DFT results

According to r2SCAN, GaAs (gallium(III) arsenide) (F-43m) (stretched along [111] with all other stress components relaxed to a constant 4 GPa hydrostatic pressure, stress and strain in excess of their hydrostatic values) has a transverse strain (perpendicular to the load and to [1-10], at 15% tensile strain) of -2.0 %, a transverse strain (perpendicular to the load and to [1-10], at 17.5% tensile strain) of -2.0 %, a transverse strain (perpendicular to the load and to [1-10], at 20% tensile strain) of -2.0 % and a transverse strain (perpendicular to the load and to [1-10], at 22.5% tensile strain) of -1.9 %.
At the r2SCAN level, a C–C defect pair (C_Al–C_Al) in α-aluminium oxide (R-3c) (charge +2, Ci symmetry, local vibrational mode: the 6th highest of 6, mostly of atoms other than the defect's C and C) (remark: its lab check passed, but had no case like this) shows an isotope shift of the harmonic wavenumber (¹³C in place of ¹²C at both of the defect's C) of -1.3 cm-1.
At the rev-vdW-DF2 level, the reaction AlH2(N(CH3)3)* → AlH(N(CH3)3)* + H* on Mo(110) (remark: this method puts whole depositions too far uphill) shows a reaction energy (each species adsorbed separately) of -0.19 eV.
At the r2SCAN ΔSCF on r2SCAN+rVV10 geometries level, a C atom (bonded to 3 H and C) of intact adsorbed HexSH on (2×2)-O_hcp/Ru(0001) at θ_O = 0.25 (adsorbate coverage of 0.99 per nm²) (remark: its lab check passed, but had no case like this) shows a core-level C 1s binding energy (from the Fermi level, calibrated to one measured line) of 284.21 eV.